{"formula": "(100) orthorhombic ScNbSi2 surface", "sg": "Pmn21", "case": "film thickness 5.5 Å", "xc": "DFT (PBE)", "workfunction [eV]": 3.83}
{"formula": "(110) monoclinic Nb6C5 surface", "sg": "C2/m", "case": "film thickness 9.1 Å", "xc": "DFT (PBE)", "workfunction [eV]": 3.34}
{"formula": "(001) B31 RhGe surface", "case": "film thickness 6.5 Å", "xc": "DFT (PBEsol)", "workfunction [eV]": 4.68}
{"formula": "(11-20) rhombohedral RuIr surface", "sg": "R-3m", "case": "film thickness 8.0 Å", "xc": "rev-vdW-DF2", "workfunction [eV]": 4.90}
{"formula": "(010) monoclinic Cu2GeSe3 surface", "sg": "Cc", "case": "film thickness 6.0 Å", "xc": "DFT (PBE)", "workfunction [eV]": 5.19}
{"formula": "(100) monoclinic CuAl6 surface", "sg": "C2/m", "case": "film thickness 13.3 Å", "xc": "DFT (PBE)", "workfunction [eV]": 4.33}
{"formula": "(11-20) rhombohedral ZrRuN2 surface", "sg": "R-3m", "case": "film thickness 9.9 Å", "xc": "r2SCAN+rVV10", "workfunction [eV]": 4.05}
{"formula": "ZrSi2", "sg": "Cmcm", "case": "(001) surface, 7.3 Å film", "xc": "r2SCAN+rVV10", "workfunction [eV]": 4.39, "lab value": "ZrSi2 (Cmcm): work function 3.8 eV (298 K)"}
{"formula": "hcp Re", "sg": "P63/mmc", "case": "(11-20) surface, 5.5 Å film", "xc": "r2SCAN meta-GGA", "workfunction [eV]": 4.72, "lab value": "work function 5.08 eV (single crystal, (11-20) face, clean surface, field emission)"}
{"formula": "(10-10) trigonal PdNi surface", "sg": "P-3m1", "case": "film thickness 6.9 Å", "xc": "DFT-LDA", "workfunction [eV]": 5.31}
{"formula": "WRuO4", "case": "(100) thin film, ~10 Å thick ({110} of the parent tetragonal lattice), outermost O replaced by S", "xc": "DFT-LDA", "workfunction [eV]": 5.07}
{"formula": "Sb", "case": "(0001) thin film, thickness: approx. 15 Å", "xc": "DFT-LDA", "workfunction [eV]": 4.56}
{"formula": "CuAuSn", "case": "(001) film, about 13 Å thick ({001} on the underlying tetragonal axes), with Pb for the outermost Sn", "xc": "PW91", "remark": "doubtful", "workfunction [eV]": 4.11}
{"formula": "(100) monoclinic Ta5Nb surface", "sg": "P2/m", "case": "film thickness 5.7 Å", "xc": "DFT (PBEsol)", "workfunction [eV]": 3.75}
{"formula": "(110) orthorhombic MnCoPdNi surface", "sg": "Pmm2", "case": "film thickness 8.6 Å", "xc": "AM05", "workfunction [eV]": 4.63}
{"formula": "(001) B1 YAs surface", "case": "film thickness 5.7 Å", "xc": "WC", "workfunction [eV]": 3.87}
{"formula": "(100) orthorhombic TiMn2Sn surface", "sg": "Ama2", "case": "film thickness 6.6 Å", "xc": "DFT (PBEsol)", "workfunction [eV]": 4.30}
{"formula": "(110) tetragonal WMoGe2Si2 surface", "sg": "P4mm", "case": "film thickness 9.3 Å", "xc": "DFT (PBE)", "workfunction [eV]": 4.34}
{"formula": "TaSnTe4", "sg": "P2/m", "case": "sheet, 2 layers", "xc": "DFT (PBEsol)", "workfunction [eV]": 5.01}
{"formula": "Au", "sg": "Fm-3m", "case": "(001) surface, 8.2 Å film", "xc": "optB88-vdW", "workfunction [eV]": 5.40, "lab value": "work function 5.47 eV (fcc, single crystal, (001) face)"}
{"formula": "rammelsbergite (NiAs2)", "sg": "Pnnm", "case": "(100) face, film thickness 11.7 Å", "xc": "DFT (PBEsol)", "workfunction [eV]": 4.79}
{"formula": "(11-20) rhombohedral NiAl3 surface", "sg": "R-3m", "case": "film thickness 8.4 Å", "xc": "vdW-DF-cx", "workfunction [eV]": 4.04}
{"formula": "GeSb2Te4", "case": "Sb_Ge (q = 0) defect in a sheet, simulation box of 28 atoms", "xc": "BLYP", "remark": "doubtful", "workfunction [eV]": 3.60}
{"formula": "Pd2SnGe", "sg": "Pmn21", "case": "(100) surface, 7.1 Å film", "xc": "DFT-LDA", "workfunction [eV]": 4.71}